Simulation summary

crystal; space group; system; method; remark; E_f [eV]
ZrHf3O8; #25; neutral native O interstitial, 24-atom cell, from the pure elements; DFT-PBE; doubtful: it includes the strain energy of another functional's geometry; 2.6
TaCuO3; #63; neutral O vacancy (3-fold site), 30-atom cell, from the pure elements; DFT-r2SCAN; doubtful: it relaxed to a cell whose proportions differ from the given one's by over 8%; 4.5
cubic perovskite barium titanate; -; neutral Ba vacancy, 40-atom cell, from the pure elements; rSCAN; doubtful: it includes the strain energy of another functional's geometry; 9.6
ScSbSeTe2; #160; neutral native Te interstitial, 35-atom cell, from the pure elements; PET-OMat-S+D3(BJ) (machine-learned potential); -; 2.1
ZrHfCN; #160; neutral Hf-on-Zr antisite, 28-atom cell, from the pure elements; MACE-MPA-0 (machine-learned potential); -; -0.2
NiBe4Si; #216; neutral Be-on-Si antisite, 24-atom cell, from the pure elements; MACE-MPA-0 (machine-learned potential); -; -0.9
GaInS2; #160; neutral Ga-on-In antisite, 28-atom cell, from the pure elements; PBE+D3(BJ); -; -0.4
Sn3Cu2Ag10Sb; #6; neutral Ag vacancy (site 6 of 10), 32-atom cell, from the pure elements; PET-OMAD-S (machine-learned potential); -; 0.4
TaW2MoSi8; P2/m; neutral Si vacancy (next to 1 Mo, 5 Si, 2 Ta and 2 W), 24-atom cell, from the pure elements; DFT-PBE; -; 2.8
HfZrO4; P-4m2; neutral Hf interstitial, 24-atom cell, from the pure elements; DFT-PBE; doubtful: it includes the strain energy of another functional's geometry; 3.8
GaInO3; #161; neutral In-on-Ga antisite, 40-atom cell, from the pure elements; MACE-MPA-0+D3(BJ) (machine-learned potential); -; 1.0
LaY2LuO6; P3m1; neutral Lu interstitial, 30-atom cell, from the pure elements; DFT-r2SCAN; -; 4.5
Ga3AlAs4; #221; neutral As-on-Al antisite, 32-atom cell, from the pure elements; vdW-DF-C09; doubtful: it includes the strain energy of another functional's geometry; 0.9
WMoS4; P-6m2; neutral S vacancy (next to 3 Mo), 24-atom cell, from the pure elements; vdW-DF-C09; doubtful: it includes the strain energy of another functional's geometry; 3.6
PbSnTe2; #129; neutral Te vacancy (next to 5 Pb and 1 Sn), 32-atom cell, from the pure elements; DFT-r2SCAN; doubtful: it includes the strain energy of another functional's geometry; 2.0
GeSi2N4; #11; neutral N vacancy (site 4 of 4), 28-atom cell, from the pure elements; SCAN; doubtful: it includes the strain energy of another functional's geometry; 3.8
BiSbSe2Te; -; neutral Se vacancy (next to 2 Bi and 1 Sb) in a sheet, 20-atom cell, from the pure elements; DFT-PBEsol; -; 1.4
Ga4InP3As2; #8; neutral In-on-Ga antisite (site 2 of 4), 30-atom cell, from the pure elements; PET-OMAD-S (machine-learned potential); -; 0.3
NiFeMn; #107; neutral Mn vacancy, 54-atom cell, from the pure elements; DFT-r2SCAN; doubtful: it includes the strain energy of another functional's geometry; 1.0
BN; P-6m2; neutral B interstitial, under -3% of biaxial strain in the (0001) plane, 36-atom cell, B-rich; rev-vdW-DF2; -; 6.0
SnCd2GeO6; #146; neutral Cu interstitial, 40-atom cell, from the pure elements; PET-OMat-S+D3(BJ) (machine-learned potential); -; 2.2
nickel (Ni); #225; neutral H interstitial, 27-atom cell, from the pure elements; MACE-MPA-0 (machine-learned potential); -; 0.0
Ti3Sr2BaO9; #164; neutral Ti vacancy (site 1 of 2), 30-atom cell, from the pure elements; SevenNet-l3i5 (machine-learned potential); -; 14.0
3C-aluminum nitride; -; neutral Al vacancy, 32-atom cell, Al-rich; DFT-PBE; -; 9.0
MoW2NbS8; #25; neutral Nb-on-S antisite (next to 2 Mo and 1 W), 24-atom cell, from the pure elements; r2SCAN+D3(BJ); -; 2.9
TaLi2SbO6; #146; neutral native Li interstitial, 40-atom cell, from the pure elements; DFT-PBEsol; -; -0.6
SnGe3SSe3; #6; neutral Ge vacancy (next to 1 S and 2 Se), 32-atom cell, from the pure elements; r2SCAN+rVV10; -; 1.4
lithium orthogermanate (Li4GeO4); #63; neutral Ge vacancy, 36-atom cell, from the pure elements; DFT-PBEsol; -; 12.5
In3P2Sb; P2; neutral P vacancy (site 2 of 3), 24-atom cell, from the pure elements; DFT-r2SCAN; -; 2.3
InAl3N4; P3m1; neutral O interstitial, 32-atom cell, from the pure elements; DFT-PBE; -; 0.9
L12 Ni3Fe; Pm-3m; neutral Ni vacancy, 32-atom cell, Fe-rich; DFT (LDA); -; 1.8
SnSi11; R3; neutral H interstitial, 24-atom cell, Si-rich; DFT (LDA); -; 1.1